HSEsol gives a neutral native Al interstitial in ordered Ga0.5Al0.5N (space group P3m1, #156) ((0001)-oriented, in-plane biaxial strain of +1.6%, supercell size 32 atoms) a computed widest band gap in the vicinity of the Fermi level of 1.310 eV and a computed gap between the highest occupied and lowest unoccupied levels of 0.000 eV. PBEsol predicts that a (001)-oriented surface of LaMnSi2 (space group Cmcm, #63) (film thickness 6.0 Å) has a work function φ of 3.62 eV. LDA predicts that the (001) surface of FeB-type TiSi (space group Pnma) (4.9 Å film) has an electronic density of states near the Fermi level (within about 0.2 eV) of 1.179 states/eV per atom. AM05 predicts that a (11-20)-oriented surface of SrMgSeTe (space group R3m, #160) (film thickness 6.5 Å) has a surface energy per unit area of 0.56 J/m^2.